{"compound": "In4SiS4", "space_group": "Cc", "system": "p-type carriers", "method": "r2SCAN+SOC", "remark": "The undoped crystal's own electrons and holes change the coefficient by 10 μV/K or more up to 10¹⁸ per cm³ at 900 K, and the second set's often at heavier doping and lower temperature too. Those values hang on the gap, and on giving electrons and holes the same relaxation time. r2SCAN usually makes a gap too narrow. HSE06 gives these bands a gap of 1.18 eV", "Seebeck coefficient at 900 K (doping 1e+18 per cm³) [μV/K]": 439, "Seebeck coefficient at 900 K (doping 1e+19 per cm³) [μV/K]": 469, "Seebeck coefficient at 900 K (doping 1e+20 per cm³) [μV/K]": 277, "Seebeck coefficient at 900 K (doping 1e+21 per cm³) [μV/K]": 97}
{"compound": "VTaCu6S8", "space_group": "P-4m2", "system": "p-type carriers", "method": "HSE06+SOC", "Seebeck coefficient at 900 K (doping 1e+18 per cm³) [μV/K]": 736, "Seebeck coefficient at 900 K (doping 1e+19 per cm³) [μV/K]": 538, "Seebeck coefficient at 900 K (doping 1e+20 per cm³) [μV/K]": 340, "Seebeck coefficient at 900 K (doping 1e+21 per cm³) [μV/K]": 151}
{"compound": "AuSrBaN", "space_group": "Cmcm", "system": "CB electrons", "method": "r2SCAN+SOC", "remark": "The undoped crystal's own electrons and holes change the coefficient by 10 μV/K or more up to 10¹⁸ per cm³ at 300 K, up to 10²⁰ at 600 K and up to 10²⁰ at 900 K, and the second set's often at heavier doping and lower temperature too. Those values hang on the gap, and on giving electrons and holes the same relaxation time. r2SCAN usually makes a gap too narrow. HSE06 gives these bands a gap of 0.13 eV", "Seebeck coefficient at 900 K (doping 1e+18 per cm³) [μV/K]": -94, "Seebeck coefficient at 900 K (doping 1e+19 per cm³) [μV/K]": -102, "Seebeck coefficient at 900 K (doping 1e+20 per cm³) [μV/K]": -150, "Seebeck coefficient at 900 K (doping 1e+21 per cm³) [μV/K]": -72}
{"compound": "InAgGeSe4", "space_group": "I-4", "system": "p-type carriers", "method": "HSE06+SOC", "Seebeck coefficient at 900 K (doping 1e+18 per cm³) [μV/K]": 759, "Seebeck coefficient at 900 K (doping 1e+19 per cm³) [μV/K]": 561, "Seebeck coefficient at 900 K (doping 1e+20 per cm³) [μV/K]": 367, "Seebeck coefficient at 900 K (doping 1e+21 per cm³) [μV/K]": 188}